Simulation summary

We ran PBEsol0 on a silicon substitutional on nitrogen (site 4 of 5) in ordered Sc0.75Ga0.25N (space group Pmmm) (x_Si = 12.5%) and found that its computed gap between filled and empty levels is 0.000 eV. We ran GGA-PBEsol on a neutral missing oxygen atom (next to 4 Y) in Y6IrO12 (space group R-3) (supercell size: 38 atoms) and found that its computed gap between filled and empty levels is 0.000 eV.